Q: What does DFT-r2SCAN give for the (110) surface of BaBe2Si2O7 (space group Pmn21)?
A: The surface energy is 0.9 J/m².

Task: estimate the DFT-HSE06 result for trigonal SrAlSiH (space group P3m1).
Answer: calculated least direct gap 1.72 eV

Task: estimate the DFT-r2SCAN result for orthorhombic Zn<sub>2</sub>VO<sub>4</sub>(001) surface (space group Imma).
Answer: ionization potential 5.3 eV

Q: What does r2SCANh give for tetragonal Bi<sub>2</sub>NiO<sub>6</sub> (space group P4<sub>2</sub>/mnm)?
A: The band gap by r2SCANh is 0.41 eV and the excess of the least direct gap over the band gap by r2SCANh is 0.00 eV.